Computed values

| formula | space group | system | theory | result |
|---|---|---|---|---|
| hexagonal W2Se3Te | #187 | P3m1 order with 15% unlike pairs | vdW-DF-C09 | electron effective mass 0.52 m_0 |
| trigonal KNaCl2 (potassium sodium chloride) | #164 | +0.75% biaxial strain in the (0001) plane | GGA-PBE | hole eff. mass (directional harmonic avg.) 1.553 m_0; energy difference ΔE with respect to the unstrained lattice 0.196 meV/atom; mean in-plane stress (negative in compression) 0.298 GPa |